Computed values

Within r2SCANh, Be15ZnSi16As32 (space group #82) is found to have a heat of formation of -0.31 eV atom⁻¹.

Within r2SCAN+rVV10, CdIn2SnAs4 (space group I-4) is found to have a calculated band gap Eg of 0.00 eV.

Within r²SCAN, NaGeAs (space group P63mc) is found to have an average volume per atom of 23.4 A^3/atom.

In2TeSe4 (space group #1) (spin polarization neglected) was studied in r²SCAN, where its calculated band gap Eg equals 0.82 eV.

Beryllium at an interstitial site (Be_i) in ScRhAl5 (space group #123) was studied in r²SCAN, where its binding energy Eb of one inserted Be atom equals -1.11 eV, its relaxation volume of one Be interstitial equals 0.6 Å³ and its Δμ_tot of the cell upon incorporation of a single Be atom equals 0.00 μ_B.

Within the study of a defect in HSE06 (with r2SCAN's lattice and size correction), bromine at an interstitial site (Br_i) in beta-Al2TiO5 is found to have a HSE06 donor ionization energy of 2.27 eV, an EA − E_VBM of the defect (HSE06) of 2.57 eV and a deepest defect level from the nearest band edge (HSE06) of 2.27 eV.

Within r2SCAN+rVV10, TaWO5 (space group #15) is found to have a calculated density of 8.77 g cm⁻³, an E_hull (compound itself excluded from the hull) of 89 meV/atom and a cohesive energy of 7.01 eV atom⁻¹.

Within r2SCAN+rVV10, Ho5AsTe5 (space group #12) is found to have a calculated density of 7.88 g cm⁻³, an E_hull (compound itself excluded from the hull) of 14 meV/atom and a DOS(EF) of 0.32 per eV per atom.